formula	space group	functional	ε2^inter(3 eV)	ε2^inter(5 eV)
SrIrGe2Si	I4mm, no. 107	r2SCAN meta-GGA	13	9.2